Computed values

Crystal & Space group & Method & Calculated band gap [eV] \\
\hline
UCa2N3 & Immm & HSE06 & 2.38 \\
Hg2VO7P & Cm & HSE06 & 3.38 \\
Ni2VO7P & Cm & HSE06 & 3.66 \\
Cu2YO4 & I41/a & HSE06 & 1.85 \\